PrPdSn in Pnma, (210) surface by r²SCAN => specific surface energy 1.05 J/m²
PrRh2Ge2 in I4/mmm, no. 139, (104) slab by r²SCAN => specific surface energy 1.33 J/m²
RbHoP2O7 in P21/c, (100) surface by r2SCAN+rVV10 => specific surface energy 0.77 J/m²
L10 CuAu in P4/mmm, no. 123, (101) slab by r2SCAN+rVV10 => specific surface energy 1.45 J/m²
xenotime-type lutetium(III) phosphate, (310) slab by r²SCAN => specific surface energy 1.00 J/m²
La3Ag3Bi4 in I-43d, no. 220, (310) slab by r²SCAN (remark: may be polar) => specific surface energy 0.86 J/m²
Mg2GeO4 in Fd-3m, (100) surface by r²SCAN => specific surface energy 1.66 J/m²
ThMn2Co3 in P6/mmm, no. 191, (10-11) slab by r²SCAN => specific surface energy 1.88 J/m²